DFT (PBE) predicts that baddeleyite-type hafnium dioxide (+2% biaxial strain in (001), no Poisson relaxation) has a mean distance to the nearest neighbour of 2.115 Å, a shortest distance from O to its first shell of neighbours of 2.082 Å and a longest distance from O to its first shell of neighbours of 2.332 Å.
DFT (PBE) gives ordered Sn0.3Ge0.3Si0.4 in Imm2 (uniaxial ε_[010] = +1.5%, ε⊥ = 0) a mean distance to the nearest neighbour of 2.520 Å, a shortest distance from Sn to its first shell of neighbours of 2.605 Å and a longest distance from Sn to its first shell of neighbours of 2.815 Å.
DFT (PBEsol) predicts that Ta3VO10 in P4mm (lattice parameters set to Ta3NbO10 values) has a mean distance to the nearest neighbour of 1.886 Å and a mean distance from the V site to its 5 nearest neighbours of 1.838 Å.
DFT (PBE) predicts that YW6P4Cl4 in P-1 (uniaxial ε_[010] = -2.4%, ε⊥ = 0) has a mean distance to the nearest neighbour of 2.470 Å, a shortest distance from W to its first shell of neighbours of 2.427 Å and a longest distance from W to its first shell of neighbours of 3.019 Å.